Simulation summary

- Ag₂ZnSiO₄ (Pc, #7): HSE calculated band gap 2.2 eV
- Cd₂Zn₄SeTe₅ (P3m1, #156), neutral vacancy on the Cd sublattice (site 1 of 2), 36 atoms per supercell, pure elements as reference: GGA-PBEsol formation energy 1.8 eV
- potassium astatide (Fm3̄m, #225), (001)-oriented surface, t_film = 14.4 Å: HSE calculated band gap 4.0 eV
- Sr₂Ga₂Ge (C2/m, #12): HSE calculated band gap 0.0 eV
- La2AgGa2 (P4/mbm): HSE calculated band gap 0.0 eV
- GaAl₃BAs₅ (Imm2, #44), (100)-oriented surface, t_film = 7.7 Å: GGA-PBEsol calculated smallest direct gap 0.750 eV
- BaSrPdAl (R3m, #160): HSE calculated band gap 0.0 eV
- HfZrSn (P4/nmm, #129), (100)-oriented surface, t_film = 6.1 Å: GGA-PBEsol work function 3.8 eV
- ordered GaP₀.₅As₀.₅, (110)-oriented film, thickness ≈ 10 Å, N substituted for the outermost As: HSE (remark: doubtful: the cells may differ in a second way, such as a distortion that only some of them made, so their differences needn't come from the stated change) calculated band gap 0.8 eV
- La₂RhPt₃Si₄ (P4̄m2, #115), substitutional Ni on the Si site (site 3 of 3), Ni doping level: 25%: TPSS (remark: doubtful: the average over energy may be far from the value at the Fermi level itself, and can even change the other way) density of states within about 0.4 eV of the Fermi level 0.573 states/eV per atom
- BaSnZnSb₂ (Cc, #9), neutral antisite Sn on the Zn sublattice, 30-atom simulation cell: r²SCAN mean outward shift of the defect site's first shell of neighbours 0.204 Å, largest shift of a host atom 0.358 Å
- ordered AgGaSe₁.₇₅S₀.₂₅ (P1, #1): GGA-PBEsol mean electron effective mass 0.06 m_e
- ordered In₀.₇₅Ga₀.₂₅As₀.₅Sb₀.₅ (Amm2, #38): r²SCAN formation energy -0.3 eV/atom
- Ti3VC2Sb2 (P3m1), (11-20) surface, 6.4 Å film: DFT-LDA work function 4.3 eV
- CuCdGaS₃ (Cm, #8): GGA-PBEsol calculated band gap 0.3 eV
- RbNbAsO₅Cl (P4/nmm, #129), (100)-oriented surface, t_film = 13.4 Å: HSE mean distance to the nearest neighbour 1.917 Å, distance between the film's outermost nuclei 12.78 Å, shortest distance between two atoms 1.617 Å
- CoAuCu₄Sn₆ (P3̄m1, #164), (101̄0)-oriented surface, t_film = 3.5 Å: GGA-PBEsol mean distance to the nearest neighbour 2.538 Å, distance between the film's outermost nuclei 2.331 Å, shortest distance between two atoms 2.484 Å
- ScHfIrCo (F4̄3m, #216), (110)-oriented surface, t_film = 4.5 Å: GGA-PBEsol net magnetic moment 0.0 μB/atom
- Rh₂Pt₃ (I4/mmm, #139), (110)-oriented surface, t_film = 7.7 Å: r²SCAN density of states within about 0.2 eV of the Fermi level 1.585 states/eV per atom
- Pd₄Ag (Immm, #71), (001)-oriented surface, t_film = 6.9 Å: r²SCAN surface energy 1.8 J/m2
- SrRuIrGa₂ (I4̄m2, #119), neutral antisite Ga on the Ru sublattice, 25 atoms per supercell, pure elements as reference: r²SCAN formation energy -0.6 eV
- Ba₂BiTaO₆ (R3̄, #148), substitutional Li on the Ta site, sublattice concentration 1/4: GGA-PBEsol (remark: doubtful) substitution energy 7.9 eV
- barium copper sulfide fluoride (P4/nmm, #129), (100)-oriented surface, t_film = 8.1 Å: HSE ionization energy 4.3 eV
- HfZrNbVN₄ (P1, #1): SOGGA volume 11 Å³/atom